Calculated properties

## rutile TiO2, P42/mnm film in (001) orientation, strained toward IrO2 by 25% of the lattice mismatch, ideal rutile axes labeled so that a ≤ b, one domain, fixed lattice vectors, T = 0 K
r2SCAN+rVV10 with PBEsol's Born charges and ε∞ results
remark: this method missed its lab check; functionals disagree over twofold along one direction; undoped rutile TiO2 comes out much too soft
average total (electronic + ionic) dielectric constant: 264
static out-of-plane permittivity: 355
ε_a(0): 219
static permittivity in the b direction: 219
static k value in the c direction: 355

## a-InGaZnO4 obtained at a quenching rate of 270 K ps⁻¹, In atom (bonded to 6 O; 3.34 Å from the defect) at an O vacancy (charge 0; the missing O was bonded to 1 In and 2 Ga; nearest metals Ga at 1.4 Å, Ga at 1.5 Å, In at 2.3 Å, In at 3.3 Å and In at 3.7 Å)
r2SCAN results
remark: such values missed their lab check, which had only other elements; a learned potential made the glass; includes a lasting rearrangement of the glass
C_Q(¹¹⁵In): 212 MHz
quadrupolar asymmetry parameter η_Q: 0.05

## Si(111), with one OH on each top Si atom, etch step (*Si)3Si(OH) + HCl(g) → (*Si)3SiCl + H2O(g) (HCl replacing OH), 1.15 nm² cell
transition-state theory on r2SCAN+rVV10 results
remark: this method missed its lab check on barriers; a higher saddle may lie on the way; a lower path may exist; the saddle covers only a later part of the step
decadic logarithm of the barrier-crossing frequency per vacant site in s⁻¹ from the gas at 1 Torr and 25 °C: -0.8
decadic logarithm of the barrier-crossing frequency per vacant site in s⁻¹ from the gas at 1 Torr and 250 °C: 0.3
decadic logarithm of the barrier-crossing frequency per vacant site in s⁻¹ from the gas at 1 Torr and 600 °C: 1.0
log₁₀ k at 25 °C (barrier crossing from the start of the path, k in s⁻¹): 1.1
log₁₀ k at 250 °C (barrier crossing from the start of the path, k in s⁻¹): 6.1
log₁₀ k at 600 °C (barrier crossing from the start of the path, k in s⁻¹): 8.8

## gas-phase reaction SnCpMe3 → SnCpMe2 + Me
PBE0-D3(BJ) results
r(Sn-C), leaving ligand, reactant geometry: 2.148 Å
Wiberg-Mayer bond order to the leaving group (total): 0.87
relaxed force constant of the breaking bond: 210 N/m
atoms-in-molecules (AIM) charge on the leaving ligand in the reactant: -0.39 e
D_e to unrelaxed fragments: 326 kJ/mol

## Os [P63/mmc], freestanding NW (wire axis ∥ [10-10], D = 0.48 nm), 6 atoms per unit cell
r2SCAN results
broken-bond fraction of the ideal bulk-truncated structure (bulk bonds ≤ 3.21 Å): 53 %
ratio of undercoordinated to total atoms N_uc/N_tot for the ideal bulk truncation: 100 %

## adsorbate-free Co (0001) facet, surface Co atom (bonded to H and 9 Co, and to S of the adsorbate; 0.2 Å above the adsorbate-free surface's top heavy atom) beside reacted MeSH (split into CH3S (on Co) and H (on Co)), adsorbed at an areal density of 1.19/nm²
PBEsol ΔSCF on r2SCAN+rVV10 geometries results
remark: its lab check passed, but had no case like this; other products may be lower; about the mean of a spin-split line
E_B(Co 2p3/2) − E_B(substrate Co 2p3/2): -0.15 eV

## EtOH adsorbed on fluorinated anatase TiO2(101), with 5.2 terminal F and 5.2 bridging F per nm², 0.86 intact molecules per nm²
r2SCAN+rVV10 results
Bader charge on the adsorbate (net, positive for electron loss): 0.14 e
VL shift upon adsorption: -0.95 eV

## the gas-phase reaction ZnMe(NMe2) → ZnMe + NMe2
ωB97M(2)//PBE0-D3(BJ) results
remark: not checked against measurements
bond dissociation energy at 298 K (as an enthalpy): 300.2 kJ/mol

## amorphous indium gallium zinc oxide with an atomic ratio of In:Ga:Zn = 1:3:6, O atom (of a hydroxyl; neighbours Ga at 1.99 Å (which has 4 O), Zn at 2.03 Å (4 O), Zn at 2.15 Å (4 O); H at 0.969 Å; 0.97 Å from the defect) at interstitial H (charge +1; as a hydroxyl; nearest metals Ga at 2.4 Å, Zn at 2.4 Å, Zn at 2.6 Å, Ga at 3.2 Å and Zn at 3.4 Å), broadening width 1 eV, energies corrected to reproduce the experimental peak in ZnO
LAK with a full core hole on r2SCAN geometries results
remark: not checked against measurements; a learned potential made the glass
cross section at the 1st of 4 maxima in the O K-edge NEXAFS spectrum: 1.10 Mb
oxygen K-edge photoabsorption cross section at peak 2 of 4: 1.09 Mb
absolute height of the 3rd of 4 oxygen K-edge absorption peaks: 1.04 Mb
maximum cross-section of the 4th of 4 peaks in the O K-edge absorption spectrum: 0.49 Mb

## bare RuAl (110) substrate, surface Ru atom (bonded to H, 6 Al and 4 Ru, and to C of the adsorbate; 0.1 Å above the adsorbate-free surface's top heavy atom; one of 2 alike) beside reacted GaMe3 (split into CH3Ga (on Ru), CH3 (on Ru) and CH3 (on Al and Ru)), adsorbed at an areal density of 1.00/nm²
r2SCAN+rVV10 results
remark: other products may be lower
interatomic distance between bonded Ru and H atoms: 2.05 Å
shortest Ru–Al bond length: 2.54 Å
maximum Ru–Al bond length: 2.65 Å
shortest Ru-Ru bond distance: 2.91 Å
maximum Ru–Ru bond length: 3.03 Å
Ru(surface)-C(adsorbate) bond distance: 2.29 Å

## amorphous In-Ga-Zn oxide (In:Ga:Zn = 5:1:3), O atom (neighbours In at 2.03 Å (which has 5 O), In at 2.17 Å (5 O), In at 2.36 Å (7 O), In at 2.38 Å (5 O); 1.8 Å from the defect) at an O vacancy holding one H (charge -1; as H on metal; the missing O was bonded to 3 In and 1 Zn; nearest metals In at 1.7 Å, Zn at 2.1 Å, In at 2.5 Å, In at 2.6 Å and In at 3.4 Å)
LAK ΔSCF on r2SCAN geometries results
remark: not checked against measurements; a learned potential made the glass; it may ionize in a larger cell; metals trap two of the electrons, and in HSE06 such forms are almost never as stable as charge +1; without the cell's charged background, about 0.2 eV higher per unit of positive charge
O 1s core-level binding energy shift relative to the O average in the defect-free film: -0.92 eV

## organosilica glass (SiCOH) with equimolar CH3 and Si (model composition Si22C22O33H66), one NH3 molecule, guest in the most stable position of one cell, its centre 2.28 Å from the nearest atom of the empty glass, nearest guest–host pair H–H at 2.31 Å
r2SCAN on r2SCAN+rVV10 geometries results
remark: not checked against measurements; the glass is a bond-switching model
incorporation energy relative to the isolated gas species (negative if bound): -0.22 eV

## amorphous In-Ga-Zn oxide (In:Ga:Zn = 1:2:1), Ga atom (neighbours O at 1.80, 1.82 and 1.86 Å; nearest metal Ga at 2.83 Å; 1.83 Å from the defect) at an O vacancy (charge +1; the missing O was bonded to 3 Ga; nearest metals Ga at 1.8 Å, Ga at 1.8 Å, Ga at 2.4 Å, Ga at 3.3 Å and Zn at 3.4 Å)
LAK on r2SCAN geometries results
remark: a learned potential made the glass; this form is never the stable one in HSE06
s-like net spin within the atom's PAW radius: 0.025 electrons
p-projected spin density integrated over the atomic PAW sphere: 0.054 electrons
d-orbital spin population in the atom's PAW sphere: 0.017 electrons

## a-SiC:H with 42 at.% H (modeled as Si40C44H60), reaction Si-Si + HF → Si-F + H-Si of one molecule with one Si-Si bond, local environment of one typical 2.4 Å bond: 1 H, 1 C and 2 Si around the attacked Si, 3 C and 1 Si around the departing Si, with angles of 89°, 111° and 119° to the bond at the latter
rev-vdW-DF2 on r2SCAN+rVV10 geometries results
remark: barely checked against measurements; the glass is a bond-switching model; other bonds change too; probably about 0.2 eV too low, to judge by coupled cluster on molecules; the highest of 2 saddles
relative TS energy ΔE_TS (w.r.t. the gas-phase reactant and guest-free glass): 1.48 eV
E_act with respect to the molecule's most favorable state next to the bond: 1.91 eV

## gaseous YCp2(OMe)
PBE0-D3(BJ) results
molecular dipole moment: 0.09 D
E_HOMO: -6.21 eV
calculated frontier orbital energy gap: 5.00 eV
ZPE correction to the electronic energy: 546.3 kJ/mol
standard-state entropy at 298 K: 507 J/(mol K)
harmonic IR peak position of the most intense band: 1211 cm^-1

## NH3-mediated Si–O bond hydrolysis in Si(OH)F2–OSiH3 (SiO2 cluster model) in water, associative pathway, 3 additional explicit waters, etchant concentration 1 mol/L
ωB97M-V/SMD//B3LYP-D4 results
remark: this method missed its lab check
ΔG‡(25 °C, largest rise from reactants or any earlier minimum): 63.9 kJ/mol
log10 of the reaction rate per bond in 1/s from the Eyring equation at 25 °C with 1 M etchant: 1.6
log k_2 (Eyring, per bond, k_2 in M⁻¹ s⁻¹, 25 °C, infinite dilution): 5.4

## gas-phase reaction Co(iPr-dad)2 → Co(CH3CH(CH3)NCHCHNCHCH3)(iPr-dad) + CH3, iPr-dad: 1,4-diisopropyl-1,4-diazabutadiene
r2SCAN+rVV10//PBE0-D3(BJ) results
remark: not checked against measurements
Δ_rH(298 K): 203.6 kJ/mol

## BN [F-43m], Sn on B's site, with the pure elements as reservoirs
r2SCAN with HSE06 band edges results
remark: not converged with the cell's size; not checked against measurements
formation energy (E_F = E_g/2): 10.94 eV
most stable charge state with the Fermi level at midgap: 1 e

## reaction step Ta(NH3)Br(ad) → Ta(HBr)(NH2)(ad) over ε-TaN(10-11) with nitrogen termination
r2SCAN+rVV10//rev-vdW-DF2 results
remark: this method puts whole depositions too far uphill
reaction energy with each species adsorbed separately: 1.62 eV

## gas-phase reaction SnCl3(NMe2) → SnHCl3 + MeN=CH2
PBE0-D3(BJ) results
magnitude of the imaginary frequency at the transition state: 944 cm^-1
R_TS(C-H) for bond breaking: 1.744 Å
R_TS(Sn-N) for bond breaking: 2.149 Å
d(Sn-H) of the forming bond in the transition state: 1.920 Å

## monoclinic HfO2, Hf-site La (LaHf), total magnetization (μB): 1 for q = 0, 0 for q = -1
HSE06 + one-dimensional multiphonon theory results
remark: the host also self-traps holes; from an extrapolated curve; near or past the s-wave limit, so it only shows fast capture; such values missed their lab check badly, and real capture can be far faster
hole capture cross section by direct multiphonon emission at 300 K for the defect in charge state -1: 5.4e-14 cm²
hole capture cross section by direct multiphonon emission at 150 K for the defect in charge state -1: 9.6e-14 cm²
hole capture cross section by direct multiphonon emission at 450 K for the defect in charge state -1: 3.8e-14 cm²
direct multiphonon hole capture coefficient at 300 K for the defect in charge state -1: 3.6e-07 cm³/s
activation energy of the hole capture cross section near 300 K for charge state -1: -0.02 eV

## amorphous SiO2 with 4.1 Si-CH3 per nm², N atom (in a molecule with no bond to the surface; bonded to H and 2 C; donating an H bond to O) of intact adsorbed imidazole, coverage 0.69 per nm²
PBEsol ΔSCF on r2SCAN+rVV10 geometries results
remark: not checked against measurements; one small patch, and a learned potential made the glass
core-level N 1s binding-energy shift (relative to N bonded to H and 2 C in gaseous imidazole): -1.70 eV

## helium–xenon neutral-atom pair in isolation, collision: head-on, energy: CM frame, electronic state: lowest found
scalar-relativistic MP2 results
remark: the same calculation in r2SCAN missed its lab check on noble gases' repulsion below 80 eV
distance of closest approach at 1000 eV: 0.2928 Å
distance of closest approach at 3000 eV: 0.1684 Å

## an O vacancy with added NH near the interface of amorphous Al2O3 on amorphous InGa3Zn2O8, 0.7 Å into the amorphous Al2O3 from interface 1
HSE06 results
remark: one site in one model; includes a wider rearrangement of the stack; not checked against measurements
E_B vs. free NH radical, positive if bound, constant charge +1: 4.10 eV
E_B vs. free NH radical, positive if bound, constant charge 0: 7.04 eV

## alpha-Al2O3, C–H complex (C_O–H_i), charge +1, atom: O with 1 C at 1.71 Å and 3 Al at 1.84 to 2.04 Å, 1.7 Å from the defect
PBEsol ΔSCF on r2SCAN geometries results
remark: such values missed their lab check
O 1s core-level shift relative to the perfect crystal: 1.37 eV

## gas-phase reaction GeCl4(PMe3) → GeCl4 + PMe3
PBE0-D3(BJ) results
remark: not checked against measurements
bond dissociation energy at 298 K (as an enthalpy): 47.9 kJ/mol
reaction entropy at a temperature of 298 K and a pressure of 1 bar: 158 J/(mol K)

## Si0.5Ge0.5(100)-(2×1), with one H on each dimer atom versus amorphous SiO2 with 4.1 OH per nm², initial uptake of tricarbonyl(trimethylenemethane)ruthenium after the inhibitor (dimethylamino)trimethylsilane (100 Pa; a layer with a one-molecule gap in each cell wherever it stays), precursor at 10 Pa
transition-state theory on HSE06-D3(BJ)//r2SCAN+rVV10 (no better than guessing on published processes) results
remark: r2SCAN+rVV10 missed its lab check on sticking probabilities; first steps on ideal surfaces, not a film's selectivity; one patch of a glass that a learned potential made; the reference surface relaxed to a lower form; the slab has a lower form; this approach missed its lab check on selectivity; uptake on H-terminated SiGe is rough; uptake on SiO2 is rough
log10 of the uptake rate on H-terminated SiGe over that on SiO2 (150 °C): 2.8

## amorphous In-Ga-Zn oxide (In:Ga:Zn = 2:1:2), O atom (bonded to 1 In, 1 Ga and 1 Zn; 2.18 Å from the defect) at interstitial H (charge +1; as a hydroxyl; nearest metals Ga at 2.3 Å, Zn at 2.4 Å, Ga at 2.5 Å, Ga at 2.9 Å and In at 3.3 Å)
r2SCAN results
remark: such values missed their lab check; a learned potential made the glass; includes a lasting rearrangement of the glass
¹⁷O quadrupolar coupling constant C_Q: 5.09 MHz
quadrupolar asymmetry parameter η_Q: 0.59

## fluorinated monoclinic ZrO2(-111), with 18.0 F per nm², top Zr atom (originally bonded to already come out onto the surface, 6.4 Å from its site, and has 6 F) carrying 3 Br (the surface has 3 F fewer), in a rebuilt form of the surface, 1.33 nm² cell
r2SCAN+rVV10 results
remark: a state may be metastable; the surface has many rebuilt forms, and lower ones may exist; the surface is metastable, as it has a lower form
QTAIM charge of the Zr atom: 2.44 e
Q_Bader(ligands, total): -1.64 e
outward relaxation of the Zr atom: 0.02 Å
minimum Zr-surface bond length: 2.20 Å
number of surface atoms still bonded to the Zr atom: 3

## SiOH/Mo(110) adsorption system
rev-vdW-DF2 results
Bader charge on the adsorbate (net): -0.26 e
ΔWF on adsorption, 1.12 nm² per adsorbate: -0.07 eV
largest harmonic frequency of the adsorbed species: 3701 cm^-1

## In2O3 in the amorphous state, O atom (neighbours In at 2.13 Å (which has 6 O), In at 2.15 Å (5 O), In at 2.18 Å (6 O), In at 2.43 Å (5 O); 3.04 Å from the defect) at an O vacancy (charge +2; the missing O was bonded to 3 In; nearest metals In at 2.1 Å, In at 2.5 Å, In at 3.3 Å, In at 3.4 Å and In at 3.5 Å)
LAK ΔSCF on r2SCAN geometries results
remark: not checked against measurements; a learned potential made the glass; includes a lasting rearrangement of the glass; without the cell's charged background, about 0.2 eV higher per unit of positive charge
O 1s core-level binding energy shift relative to the O average in the defect-free film: 0.35 eV

## aqueous half-reaction [MoOF3(OH)(H2O)] + H⁺ + e⁻ ⇌ [MoOF3(H2O)2]
ωB97M-V/SMD//B3LYP-D4 with 12 explicit outer waters results
remark: the method's mean absolute error on like measurements is 0.19 V; a species often fell apart among outer waters
standard half-cell reduction potential versus SHE: 1.15 V